Calculated properties

RbCuS (I4/mmm), started as I-4m2 by DFT-r2SCAN -> energy relative to the I4/mmm structure 0.00 meV/atom
Pt$_{2}$CuIn (Fm-3m, #225) by LDA (VWN) (remark: doubtful: it includes the strain energy of another functional's geometry) -> energy relative to the I4/mmm structure 84.86 meV/atom
NiCu$_{3}$ (P4/mmm, #123) by HISS (remark: doubtful: it includes the strain energy of another functional's geometry) -> energy relative to the I4/mmm structure 10.98 meV/atom
Pd$_{2}$Au (Immm, #71) by PET-OMAD-S (machine-learned potential) -> energy relative to the I4/mmm structure -14.01 meV/atom